NaLiTaNbO₆ (#146) by PBEsol => reciprocal of the direction-averaged inverse hole effective mass 2.897 m_0
RbBSe3 (P21/c), +1.6% biaxial strain in the (100) plane, other dimensions held by r2SCAN => reciprocal of the direction-averaged inverse hole effective mass 1.354 m_0, E(ε) − E(0) 2.035 meV per atom, avg. in-plane stress (+ = tension) 0.746 GPa
HgZn5Se6 (Pm), +2% biaxial strain in the (001) plane, other dimensions held by r2SCAN => reciprocal of the direction-averaged inverse hole effective mass 0.254 m_0, E(ε) − E(0) 8.058 meV per atom, avg. in-plane stress (+ = tension) 2.730 GPa
LuBiAl₂O₆ (#123) by PBEsol (remark: doubtful) => reciprocal of the direction-averaged inverse hole effective mass 1.057 m_0
Sc2Se2Te, sheet, -1.5% biaxial strain in its plane by PBE => reciprocal of the direction-averaged inverse hole effective mass 0.258 m_0, E(ε) − E(0) 3.984 meV per atom, mean in-plane stress (σ_xx + σ_yy)/2 (negative in compression) -1.554 N/m
AgSrAs (#131) by LDA => reciprocal of the direction-averaged inverse hole effective mass 0.505 m_0
ilmenite cadmium metastannate by PBEsol (remark: doubtful) => reciprocal of the direction-averaged inverse hole effective mass 2.588 m_0
CdHgPCl (#25), +2.4% biaxial strain in the (010) plane by PBEsol+D3 (remark: doubtful) => reciprocal of the direction-averaged inverse hole effective mass 0.497 m_0
SnGeS₂ (#8) by PW91 (remark: doubtful: the gap is so narrow that the bands may be inverted) => reciprocal of the direction-averaged inverse hole effective mass 0.243 m_0
NaBa4Sb3O (I4/mcm) by PBEsol => reciprocal of the direction-averaged inverse hole effective mass 0.673 m_0
Sc₂ZnSnO₆ (#187) by PBEsol => reciprocal of the direction-averaged inverse hole effective mass 6.475 m_0
anatase-type tin dioxide (#141) by PBE => reciprocal of the direction-averaged inverse hole effective mass 4.375 m_0
Ga₅AlP₆ (#156) by LDA => reciprocal of the direction-averaged inverse hole effective mass 0.267 m_0
xanthoconite (silver thioarsenite) by PBE+D3 (remark: doubtful) => reciprocal of the direction-averaged inverse hole effective mass 1.337 m_0
Mg₂ZnO₃ (#164) by PBEsol => reciprocal of the direction-averaged inverse hole effective mass 1.068 m_0
sodium orthoantimonate (#218), +2% biaxial strain in the (111) plane, other dimensions held by PBEsol => reciprocal of the direction-averaged inverse hole effective mass 3.296 m_0, E(ε) − E(0) 2.835 meV per atom, avg. in-plane stress (+ = tension) 1.690 GPa